{"compound": "chromium dinitride (CrN2)", "space_group": "P-6m2, #187", "system": "(11-20) facet, thickness t = 9.4 Å", "method": "r2SCAN+rVV10", "remark": "doubtful: it includes the strain energy of another functional's geometry", "surface energy [J/m2]": 2.82}
{"compound": "Hg3Te2S", "space_group": "C2", "method": "PBEsol", "hole mass (harmonic mean over directions) [m_e]": 1.145, "energy of mixing from HgTe and HgS in the P3221 structure [meV/atom]": 24.55}
{"compound": "Al2La3Ge4", "space_group": "C2/m, #12", "method": "r2SCAN", "volume [Å³/atom]": 23.3}
{"compound": "lutetium orthoaluminate perovskite", "system": "(001) facet, thickness t = 10.2 Å", "method": "r2SCAN", "ionization energy [eV]": 6.40}
{"compound": "K2LiScCl6", "space_group": "I4/m", "system": "(100) surface, 10.3 Å film", "method": "HSE06", "surface energy [J/m2]": 0.25}
{"compound": "Cu8Y3Mg", "space_group": "Cm, #8", "system": "neutral V_Y (next to 12 Cu, 1 Mg and 3 Y), supercell of 36 atoms", "method": "r2SCAN", "density of states within about 0.4 eV of the Fermi level [states/eV per atom]": 0.571}
{"compound": "tin(II) selenide (SnSe)", "space_group": "I4/m, #87", "system": "Al_Sn, 1/12 substitution", "method": "LDA", "remark": "doubtful: it includes the strain energy of another functional's geometry", "substitution energy [eV]": -0.35}
{"compound": "SrCuZn3", "space_group": "Cmcm", "system": "(100) surface, 12.0 Å film", "method": "PBEsol", "work function [eV]": 3.62}